compound, symmetry, theory, rigidity modulus [GPa], Young's modulus of elasticity [GPa]
ZnWN2, "P63mc, no. 186", r2SCAN, 133, 343